GaAgPt$_{2}$ (space group P4/mmm) | GGA-PBEsol | volume 15.1 A^3/atom
LaZrScSi (space group Amm2), 1 + 1 superlattice | HSE06 (remark: doubtful: it includes the strain energy of another functional's geometry) | formation enthalpy -0.47 eV/atom
CrNbB$_{3}$ (space group Amm2), 1 + 1 superlattice | SevenNet-l3i5 (machine-learned potential) | Debye temperature Θ$_{D}$ from the average sound velocity 699.6 K
SrO (strontia) (space group P6$_{3}$/mmc) | GGA-PBEsol | calculated energy gap 2.99 eV [experiment: SrO (rock-salt, Fm-3m): band gap = 5.9 eV]
CdAuY (space group P4/mmm) | LDA | calculated energy gap 0.00 eV
Al$_{2}$Cu$_{4}$NbTi (space group P4/mmm), 1 + 1 superlattice | r²SCAN | formation enthalpy -0.19 eV/atom
Ni$_{2}$TiSiGe (space group I4mm), 1 + 1 superlattice | GGA-PBEsol | near-Fermi-level density of states (DOS, window half-width ≈ 0.4 eV) 0.714 states/eV per atom
RhNiCs$_{2}$S$_{4}$ (space group P2/m), 1 + 1 superlattice | r²SCAN | calculated energy gap 0.00 eV
NiMnSi (space group Pnma) | HSE06 | magnetic moment 1.05 μ_B/atom [experiment: saturation moment per atom = 0.837 μB (orthorhombic Co2P type, powder, Faraday method)]
AlFe$_{3}$SiGe (space group P4/mmm), 1 + 1 superlattice | PET-OMat-S (machine-learned potential) | arithmetic mean of the Voigt and Reuss shear moduli 101.2 GPa | VRH Young's modulus 259.0 GPa | elastic stiffness c11 338.5 GPa | elastic stiffness c12 130.8 GPa | elastic stiffness c13 121.6 GPa | elastic stiffness c33 338.8 GPa
Sr$_{2}$Ag$_{2}$AsBi (space group P3m1) | PET-MAD-S 1.6 (machine-learned potential) | ω$_{max}$(Γ) of the simulation cell 164.8 cm⁻¹
GaAlPt$_{2}$Co$_{2}$Mn$_{2}$ (space group Pmn2$_{1}$), 2 + 2 superlattice | GGA-PBEsol | formation enthalpy -0.44 eV/atom
NbMoIr2Co4 (space group C2), 2 + 2 superlattice | r²SCAN | volume 12.9 A^3/atom
PtW (space group Pmma) | GGA-PBEsol | near-Fermi-level density of states (DOS, window half-width ≈ 0.4 eV) 0.610 states/eV per atom
Cu$_{3}$CoCd$_{2}$Mg$_{2}$ (space group P4/mmm), 2 + 2 superlattice | GGA-PBEsol | calculated energy gap 0.00 eV
Sr$_{3}$NBi (space group P6$_{3}$/mmc) | r2SCAN+rVV10 | volume 29.3 A^3/atom